Simulation summary

Formula  Space group  System  Method  Remark  Result
hydroxylated (0001) surface of hexagonal La2O3 with 10.0 OH groups per nm²  -  O atom (in CHO2; bonded to C, and to La of the surface; accepting an H bond from O) of the adsorbed product of the step OH* + HCOOH → O2CH* + H2O, coverage 0.83 × 10¹⁴ cm⁻²  HSE06 ΔSCF on r²SCAN+rVV10 geometries  not checked against measurements; one of several forms of this termination; the surface is metastable, as it has a lower form; the product may have lower forms; a little less sure, as it converged slowly  chemical shift ΔEb of the oxygen 1s binding energy relative to oxygen bonded to carbon in HCOOH vapour -2.98 eV
TaN  P-62m  (10-10) surface, ε-phase structure, 18.0 Å slab, relaxed in the 1×1 cell, cut between atomic planes 1.50 Å apart, with Ta and N outermost on one side and Ta on the other  r²SCAN  r2SCAN probably overstates the clean faces' magnetism; may depend on the slab's thickness  vacuum work function (on the side cut with Ta and N outermost) 4.51 eV; vacuum work function (on the side cut with Ta outermost) 4.20 eV
rock salt MgO  -  nitrogen–aluminum defect pair (N_O–Al_Mg), charge +1, spin 1/2, about C2v symmetry, nucleus: Mg with 5 O at 2.05 to 2.13 Å and 1 N at 2.16 Å, 2.16 Å from the atom with the most spin, mean of 4 alike  HSE06  the isotropic part lacks core polarization  ²⁵Mg isotropic hyperfine coupling constant -0.78 MHz; ²⁵Mg axial hyperfine parameter b (A∥ = a + 2b) -1.07 MHz
amorphous-phase HfF4  -  ligand transfer F* + BBr3 → Br* + BFBr2, which hands Br to a top Hf atom (originally bonded to 6 F), A = 1.39 nm² per surface cell  HSE06-D3(BJ)//r²SCAN+rVV10  not checked against measurements; one site of one small amorphous model  adsorption energy before reaction (negative if bound) -0.69 eV; energy change of reaction, separated reactants to products after desorption -0.54 eV; energy of reaction from the isolated reactants to the adsorbed products, without desorption -0.76 eV; desorption energy of the gaseous reaction product 0.22 eV
interstitial H near the Al2O3/Ge(001) interface  -  Al2O3 on the lower Ge(001) face, interface 2, 6.8 Å into the Ge, bonded to 2 Ge for q = +1, to 1 Ge for q = -1  HSE06  one site in one model; a metastable level; not converged with the cell's size; this method missed its lab check  (0/-1) charge transition level above the a-Al2O3 VBM 2.53 eV; depth of the (0/-1) defect level below the conduction band edge of amorphous Al2O3 2.91 eV
hydroxylated (-111) surface of monoclinic ZrO2, with 4.5 bridging OH per square nanometre  -  ordered monolayer of the silanetriol C12H28O3Si (O-H* + R-Si(OH)3 → O-Si(OH)2R* + H2O, R = dodecyl), packing density 2.25 molecules/nm², 1 per supercell  optB88-vdW on rev-vdW-DF2 geometries  this kind of calculation missed its lab check; such changes were mostly too negative; the silanes aren't cross-linked; protons moved, so the layer isn't quite the equation's product; includes a rearrangement of the surface  work function shift relative to the uncoated surface, from the vacuum potential step in the absence of band bending -0.64 eV
4H-SiC  -  copper on the silicon site, 4H polytype, silicon h site, -2 charge state with 1 unpaired spin, defect density 1e20 cm⁻³, without electron-phonon scattering  r²SCAN + T-matrix and Boltzmann transport  this method missed its lab check on dopants that give free carriers; the defect's scattering is probably a little low; leaves out scattering by the defect's spin or reorientation; rough, as its electronic state depends on the k-points; sensitive to a small gap between the defect's levels  κ_lat perpendicular to c at room temperature 163 W m-1 K-1; c-axis lattice thermal conductivity κL at room temperature 148 W m-1 K-1
indium gallium oxide (amorphous, 1 In per 1 Ga)  -  In atom (neighbours O at 2.07, 2.08, 2.08, 2.17 and 2.17 Å; nearest metal Ga at 3.08 Å), quenched sample no. 6, free of defects  HSE06 ΔSCF on r²SCAN geometries  not checked against measurements; a learned potential made the glass  In 3d core-level binding energy shift relative to the In average in the defect-free film 0.12 eV